First-principles data

r²SCAN predicts that monoclinic Ga4HfMo2Ti5 (No. 12) has a volume of 16.1 Å³ per atom.